Simulation summary

formula & symmetry & theory & result \\
\hline
rhombohedral GaIn$_2$Sc$_4$N$_7$ & R3m & PET-MAD-S 1.6+D3(BJ) (machine-learned potential) & elastic stiffness coefficient c$_{44}$ 112.1 GPa; polycrystalline Poisson's ratio ν (Hill average) 0.251; longitudinal wave velocity of the polycrystalline aggregate 7.886 km s⁻¹; isotropic aggregate V$_S$ 4.549 km s⁻¹; Debye temperature derived from elastic moduli 671.7 K \\
cubic MgSc$_3$O & Pm$\bar{3}$m & HSE & D(E) averaged from about 0.2 eV below to about 0.2 eV above E$_F$ 0.426 states/eV per atom; VRH shear modulus G 70.33 GPa; aggregate Young's modulus Y (VRH) 167.7 GPa; elastic stiffness coefficient c$_{11}$ 162.6 GPa; elastic stiffness coefficient c$_{12}$ 55.05 GPa; elastic stiffness coefficient c$_{44}$ 84.17 GPa \\